Mo2 S2 Se4 Ta1 (Cm)
functional: r²SCAN+D3(BJ)
average distance from Se to its 3 nearest neighbors: 2.542 Å
average distance from S to its 3 nearest neighbors: 2.430 Å

ZrHf2Se5S (Cm)
functional: r²SCAN+D3(BJ)
average distance from Se to its 3 nearest neighbors: 2.671 Å
average distance from S to its 3 nearest neighbors: 2.543 Å

AgAu3Hg4SeS3 (P1)
functional: DFT-PBEsol
average distance from Se to its 3 nearest neighbors: 2.476 Å

Mo2 Se6 Ta1 (Cm)
functional: r²SCAN+D3(BJ)
average distance from Se to its 3 nearest neighbors: 2.547 Å

S3 Sb2 Sc2 Se3 (Pm)
functional: HSE06+D3
average distance from Se to its 3 nearest neighbors: 2.690 Å
average distance from S to its 3 nearest neighbors: 2.597 Å

Hf1 Se2 Te4 Zr2 (Cm)
functional: r²SCAN+D3(BJ)
average distance from Se to its 3 nearest neighbors: 2.682 Å

Nb4Se3S5 (Cm)
functional: r²SCAN+D3(BJ)
average distance from Se to its 3 nearest neighbors: 2.599 Å
average distance from S to its 3 nearest neighbors: 2.473 Å

Y2STeSe (Cm)
functional: r²SCAN+D3(BJ)
average distance from Se to its 3 nearest neighbors: 2.941 Å
average distance from Te to its 3 nearest neighbors: 3.006 Å

S1 Se1 W1 (C2/m)
functional: r²SCAN+D3(BJ)
average distance from Se to its 3 nearest neighbors: 2.532 Å
average distance from S to its 3 nearest neighbors: 2.404 Å

Ge4 S1 Se7 Sn4 (P1)
functional: r²SCAN+rVV10
average distance from Se to its 3 nearest neighbors: 2.669 Å

S5 Sb8 Se1 Te6 (Cm)
functional: rev-vdW-DF2
average distance from Se to its 3 nearest neighbors: 2.848 Å
average distance from S to its 3 nearest neighbors: 2.729 Å

Ga8 S7 Se1 (Cm)
functional: r²SCAN+D3(BJ)
average distance from Se to its 3 nearest neighbors: 2.423 Å
average distance from S to its 3 nearest neighbors: 2.331 Å